DFT results

According to RPBE, (110)-twinned MnP-type NiSi with Ni replaced by Co at the twin boundary (solute coverage 1.47 atoms/nm²) (remark: not checked against measurements; the solute's site lies off the boundary plane) has a segregation energy at the most favorable site relative to the corresponding bulk NiSi site, negative if segregating of -0.02 eV.